When Y₂Br₅ (P2₁/m) is calculated with r²SCAN+rVV10 shifted to the HSE06 gap, the RI at 589 nm (vibration direction 31° from a) is 1.96, the nb(589 nm) is 2.22 and the principal index of refraction at λ = 589 nm with vibration direction 32° from c is 2.36.
We ran r²SCAN+rVV10 shifted to the HSE06 gap on BiCa₂Ba₂SbSe (I4mm) and found that its no(589 nm) is 3.88 and its refractive index for 589 nm light polarised parallel to the c-axis is 3.81.
When CrSr₂O₃Br (P4/nmm) is calculated with r²SCAN+U+rVV10 shifted to the HSE06 gap, the no(589 nm) is 1.98 and the refractive index for 589 nm light polarised parallel to the c-axis is 2.00.
When ordered TiI₀.₅Cl₂.₅ (Amm2) is calculated with r²SCAN+U+rVV10 shifted to the HSE06 gap, the n (E ∥ a, λ = 589 nm) is 2.26, the nb(589 nm) is 1.96 and the refractive index for 589 nm light polarised parallel to the c-axis is 2.12.
We ran r²SCAN shifted to the HSE06 gap on Zn₂O₃H₃Cl (Pnma) and found that its n (E ∥ a, λ = 589 nm) is 1.73, its nb(589 nm) is 1.72 and its refractive index for 589 nm light polarised parallel to the c-axis is 1.72.
We ran r²SCAN+rVV10 shifted to the HSE06 gap on ordered AgTe₀.₅S₀.₅ (Cm) and found that its principal index of refraction at λ = 589 nm with vibration direction 36° from c is 3.33, its nb(589 nm) is 3.26 and its RI at 589 nm (vibration direction 49° from a) is 4.14.
When CrSbBr₆ (C2) is calculated with r²SCAN+U+rVV10 shifted to the HSE06 gap, the refractive index n for 589 nm light polarised almost normal to the a–b plane is 2.36, the refractive index at 589 nm in a direction 30° from the b axis is 2.47 and the RI at 589 nm (vibration direction 31° from a) is 2.47.
We ran r²SCAN shifted to the HSE06 gap on SrNa₅Cl₇ (Cmcm) and found that its n (E ∥ a, λ = 589 nm) is 1.65, its nb(589 nm) is 1.64 and its refractive index for 589 nm light polarised parallel to the c-axis is 1.63.
When Ta₆Mn₂Zn₃O₂₀ (P1) is calculated with r²SCAN+U shifted to the HSE06 gap, the RI at 589 nm (vibration direction 33° from a) is 2.14, the principal index of refraction at λ = 589 nm with vibration direction 21° from c is 2.16 and the refractive index at 589 nm in a direction 26° from the b axis is 2.24.
When YRb₂IO₆ (R3̄m) is calculated with r²SCAN shifted to the HSE06 gap, the no(589 nm) is 1.78 and the refractive index for 589 nm light polarised parallel to the c-axis is 1.82.
We ran r²SCAN+rVV10 shifted to the HSE06 gap on CaSbS2Br (C2/m) and found that its principal index of refraction at λ = 589 nm with vibration direction 39° from c is 2.43, its RI at 589 nm (vibration direction 40° from a) is 2.76 and its nb(589 nm) is 2.93.
When neodymium aluminate perovskite (R3̄c) is calculated with r²SCAN shifted to the HSE06 gap, the no(589 nm) is 2.03 and the refractive index for 589 nm light polarised parallel to the c-axis is 2.00.
We ran r²SCAN shifted to the HSE06 gap on beta-silver carbonate and found that its no(589 nm) is 2.10 and its refractive index for 589 nm light polarised parallel to the c-axis is 1.92.
When C₈H₁₈N₂NiS₂ (Pc) is calculated with r²SCAN+rVV10 shifted to the HSE06 gap, the nb(589 nm) is 1.69, the principal index of refraction at λ = 589 nm with vibration direction 7° from c is 1.78 and the n(589 nm) nearly ⊥ bc is 1.85.
We ran r²SCAN+rVV10 shifted to the HSE06 gap on BeBaCl₄ (P2₁/m) and found that its principal index of refraction at λ = 589 nm with vibration direction 39° from c is 1.68, its nb(589 nm) is 1.69 and its RI at 589 nm (vibration direction 48° from a) is 1.71.
When CeLi₂NaCl₆ (R3) is calculated with r²SCAN+U shifted to the HSE06 gap, the no(589 nm) is 1.65 and the refractive index for 589 nm light polarised parallel to the c-axis is 1.64.
We ran r²SCAN shifted to the HSE06 gap on CuK₂F₈ (C2/m) and found that its n(589 nm) nearly ⊥ bc is 1.68, its nb(589 nm) is 1.69 and its principal index of refraction at λ = 589 nm with vibration direction 9° from c is 1.76.
We ran r²SCAN+rVV10 shifted to the HSE06 gap on Tl₂CaC₂O₆ (R3̄m) and found that its no(589 nm) is 2.06 and its refractive index for 589 nm light polarised parallel to the c-axis is 1.84.
We ran r²SCAN+rVV10 shifted to the HSE06 gap on ordered Cd₀.₇₅Zn₀.₂₅Cl₂ (R3̄m) and found that its no(589 nm) is 1.90 and its refractive index for 589 nm light polarised parallel to the c-axis is 1.85.
When Sr₂LiGeH (P2₁/m) is calculated with r²SCAN shifted to the HSE06 gap, the RI at 589 nm (vibration direction 28° from a) is 3.60, the nb(589 nm) is 3.37 and the principal index of refraction at λ = 589 nm with vibration direction 46° from c is 3.65.
When CrTlK₂Cl₆ (P2₁/c) is calculated with r²SCAN+U+rVV10 shifted to the HSE06 gap, the RI at 589 nm (vibration direction 6° from a) is 1.91, the refractive index n for 589 nm light polarised almost normal to the a–b plane is 1.92 and the nb(589 nm) is 1.93.
We ran r²SCAN+rVV10 shifted to the HSE06 gap on BiScS2 (P1) and found that its n(589 nm) nearly ⊥ bc is 3.57, its refractive index at 589 nm in a direction 3° from the b axis is 3.68 and its principal index of refraction at λ = 589 nm with vibration direction 4° from c is 3.89.
When BiAlPt₂Hf₂ (I4̄2d) is calculated with r²SCAN shifted to the HSE06 gap, the no(589 nm) is 5.30 and the refractive index for 589 nm light polarised parallel to the c-axis is 5.53.
When C₁₂H₁₃N₃ (P1̄) is calculated with r²SCAN+rVV10 shifted to the HSE06 gap, the RI at 589 nm (vibration direction 5° from a) is 1.55, the refractive index at 589 nm in a direction 27° from the b axis is 1.93 and the principal index of refraction at λ = 589 nm with vibration direction 30° from c is 2.24.
When Hf₂CrNaF₁₁ (P1̄) is calculated with r²SCAN+U shifted to the HSE06 gap, the principal index of refraction at λ = 589 nm with vibration direction 42° from c is 1.46, the refractive index at 589 nm in a direction 21° from the b axis is 1.48 and the n(589 nm) nearly ⊥ bc is 1.48.
When SrCaYBiO6 (P-1) is calculated with r²SCAN shifted to the HSE06 gap, the refractive index n for 589 nm light polarised almost normal to the a–b plane is 2.02, the RI at 589 nm (vibration direction 45° from a) is 2.03 and the refractive index at 589 nm in another direction 45° from the a axis is 2.05.
When ZnTl₂SiSe₄ (I4̄2m) is calculated with r²SCAN+rVV10 shifted to the HSE06 gap, the no(589 nm) is 3.36 and the refractive index for 589 nm light polarised parallel to the c-axis is 3.48.
We ran r²SCAN+rVV10 shifted to the HSE06 gap on Cd₃PI₂Br (Pm) and found that its RI at 589 nm (vibration direction 21° from a) is 2.39, its principal index of refraction at λ = 589 nm with vibration direction 22° from c is 2.44 and its nb(589 nm) is 2.44.
When Ru₂PdRbO₈ (C2/m) is calculated with r²SCAN shifted to the HSE06 gap, the RI at 589 nm (vibration direction 15° from a) is 2.14, the nb(589 nm) is 3.16 and the principal index of refraction at λ = 589 nm with vibration direction 27° from c is 2.08.
When Ba5SiSb2 (Pnma) is calculated with r²SCAN+rVV10 shifted to the HSE06 gap, the n (E ∥ a, λ = 589 nm) is 3.75, the nb(589 nm) is 3.38 and the refractive index for 589 nm light polarised parallel to the c-axis is 3.56.
When RbSiAsS4 (P21/m) is calculated with r²SCAN+rVV10 shifted to the HSE06 gap, the refractive index for 589 nm light polarised parallel to the c-axis is 2.28, the RI (589 nm, ⊥ bc plane) is 2.41 and the nb(589 nm) is 2.46.
When AgAcTeSe (R3̄m) is calculated with r²SCAN+rVV10 shifted to the HSE06 gap, the no(589 nm) is 3.11 and the refractive index for 589 nm light polarised parallel to the c-axis is 2.91.